crystal & system & method & isotropic hyperfine interaction with the oxygen-17 nucleus [MHz] & ¹⁷O anisotropic hfi parameter (A∥ − a)/2 [MHz] & ¹⁷O quadrupole coupling constant [MHz] & N↑ − N↓ in the atom's Voronoi cell [electrons] \\
\hline
diamond (carbon) & O$_{\mathrm{C}}$–Sn$_{\mathrm{C}}$ complex, charge -1, spin 1/2, about C1 symmetry, nucleus: O with 1 C at 1.30 Å and 1 Sn at 1.84 Å, part of the defect, 1.87 Å from the atom with the most spin & DD-PBE0 on HSE06 geometries & -196 & -11.1 & -9.30 & 0.089 \\